First-principles data

Task: estimate the DFT-PBEsol result for B on Ga's site in zinc-blende GaSb (F-43m) (neutral) (remark: the host's gap nearly or wholly closes in this functional).
Answer: B–Sb stretching force constant for the 4 nearest Sb neighbors 4.4 eV/Å²